Simulation summary

## gas-phase ion-pair dissociation e⁻ + SiCl3(O2CH) → SiCl2(O2CH)⁺ + Cl⁻ + e⁻
PBE0-D3(BJ)//ωB97X-D3(BJ) results
remark: not checked against measurements
thermochemical reaction threshold ΔE(0 K): 7.89 eV

## HfO2 (polar orthorhombic, No. 29) doped with Al and Nb on 6.25% and 6.25% of the cation sites respectively, (001) film at 0% biaxial strain, one quasi-random Hf28Al2Nb2O64 cell
r²SCAN results
remark: not checked against measurements
a lattice parameter: 5.257 Å
b-axis length: 4.991 Å
unit-cell dimension along the c axis: 5.037 Å

## amorphous HfO2 surface bearing 6.7 OH groups per nm², reaction OH* + tBuCOOH → O2CtBu* + H2O (tBuCOOH = pivalic acid), 1.19 nm² cell
r2SCAN+rVV10 results
remark: one patch of a glass that a learned potential made; other bonds change too
Hf–O bond length of the newly formed bond in the product: 2.24 Å

## amorphous SiO2 with 4.1 Si-CH3 per nm², etch step (*O)3Si(CH3) + HF(g) + NH3(g) → (*O)3SiF + CH4(g) + NH3(g) (HF replacing CH3, with NH3 as the proton's relay), at the Si that starts bonded to O at 1.61, O at 1.64, O at 1.66 and C at 1.84 Å, whose 1.84 Å bond breaks, 1.45 nm² cell
r2SCAN+rVV10 results
remark: one patch of a glass that a learned potential made; one site of one small amorphous model; the saddle covers only a later part of the step
dipole change Δμ per cell along the outward surface normal (TS minus starting surface): 0.68 e Å

## wurtzite GaN co-doped with Mg (16.7% of cation sites) and Ti (16.7% of cation sites), stress-free, one quasi-random Ga32Mg8Ti8N48 cell, single domain
r²SCAN results
remark: not checked against measurements
C11: 302 GPa
C12: 129 GPa
C13: 107 GPa
C33: 290 GPa
C44: 82 GPa

## amorphous Ta2O5 surface bearing 4.7 OH groups per nm², reaction Ru(tmm)(CO)3 → Ru(tmm)(CO)2* + CO (Ru(tmm)(CO)3 = tricarbonyl(trimethylenemethane)ruthenium) at a full inhibitor layer of ethanol (bound by EtOH + OH* → C2H5O* + H2O; 4.7 per nm²), less one molecule per cell,, 1.27 nm² cell, gas at 10 Pa
transition-state theory on optB88-vdW//r2SCAN+rVV10 results
remark: not checked against measurements; a higher saddle may lie on the way; from a constrained structure, not a true saddle; one patch of a glass that a learned potential made; the constraint may raise the top; the slab has a lower form; with estimated vibrations
log₁₀ of the net reaction rate per surface site (s⁻¹) at 150 °C, side reactions ignored: -32.9
log₁₀ of the net reaction rate per surface site (s⁻¹) at 250 °C, side reactions ignored: -26.8
log₁₀ of the net reaction rate per surface site (s⁻¹) at 350 °C, side reactions ignored: -22.6

## (EtCp)Ir(CO)₂-based thermal Ir ALD on the Ir(111) substrate with O3 as counter-reactant, doses: 10 Pa for 2 s then 100 Pa for 10 s, with 5 s purges
a mean-field microkinetic model on rev-vdW-DF2 (worse than guessing on published processes) results
remark: this model missed its lab check; the precursor already loosens a ligand as it lands; the model has no sink for the precursor's carbon, so any that stays limits growth; saturation is unsure, as dense layers rebuild the surface; rests on which adsorbates are assumed to crowd each other; the precursor may go on decomposing, so the real window may end far lower; the film may be impure; near this end, may be a numerical spike; near this end, the outcome rests on a by-product's vapour pressure, which is very unsure
lowest deposition temperature within the ALD window, scanned from 50 to 400 °C: 325 °C

## bare Cu(111), reaction HfCl4 → HfCl3* + Cl* at a full inhibitor layer of benzotriazole (bound by benzotriazole → C6H4N3* + ½ H2; 4.7 per nm²), less one molecule per cell,, 1.48 nm² cell
r2SCAN+rVV10 results
remark: the inhibitors move aside, over an unknown barrier
transition-state Hf–Cl distance (reacting atoms): 3.44 Å
transition-state Hf–Cu distance (reacting atoms): 2.88 Å
transition-state Cl–Cu distance (reacting atoms): 2.69 Å

## bare NiSi (010) substrate (Pnma axes, b < a, c), C atom (in C8H13Pt; bonded to 3 H and Pt; C-Pt 2.06 Å) of reacted Pt(MeCp)Me3 (split into C8H13Pt (on Si) and CH3 (on Si)), coverage 0.89 per nm²
PBEsol ΔSCF on r2SCAN+rVV10 geometries results
remark: its lab check passed, but had no case like this; the thin slab distorts; the surface is metastable, as it has a lower form; other products may be lower
BE(C 1s) relative to the Fermi edge with single-line experimental calibration: 284.15 eV

## t-phase HfO2 (P42/nmc) with 9.38% Cd (cation-site basis) and 4.69% compensating O vacancies (O-site basis), stress-free, one quasi-random Hf29Cd3O61 cell
HSE06 on r2SCAN+rVV10 geometries results
remark: not checked against measurements; the tetragonal cell is distorted, and is tetragonal only on average
calculated E_gap (counting any defect levels): 5.11 eV

## silicon carbodiimide nitride (Si2CN4) (Aea2), point defect Ga_Si
r²SCAN results
shortest Ga–N bond length, q = 0: 1.86 Å
displacement of Ga from the lattice site in charge state 0: 0.05 Å
shortest Ga–N bond length, q = -1: 1.87 Å
displacement of Ga from the lattice site in charge state -1: 0.13 Å

## the gas-phase ligand exchange MoCl4 + Si2H6 → MoHCl3 + SiH3SiH2Cl
transition-state theory with Eckart tunneling on PBE0-D3(BJ)//ωB97X-D3(BJ) results
remark: not checked against measurements
common logarithm of the high-pressure limiting rate coefficient in cm³ molecule⁻¹ s⁻¹ at 100 °C: -25.8
common logarithm of the high-pressure limiting rate coefficient in cm³ molecule⁻¹ s⁻¹ at 200 °C: -23.2
common logarithm of the high-pressure limiting rate coefficient in cm³ molecule⁻¹ s⁻¹ at 300 °C: -21.6
common logarithm of the high-pressure limiting rate coefficient in cm³ molecule⁻¹ s⁻¹ at 400 °C: -20.4